| Crystal | Symmetry | Theory | Remark | Mixing energy relative to Cs2Pb2Cl5Br and Cs2Pb2I5Br in the Amm2 structure [meV per atom] |
|---|---|---|---|---|
| ordered CsPbI1.5ClBr0.5 | Amm2 | DFT (LDA) | doubtful: it includes the strain energy of another functional's geometry | 7.200 |